Simulation summary

1. BeTiN2 (Pnma): r²SCANh theoretical band gap 1.7 eV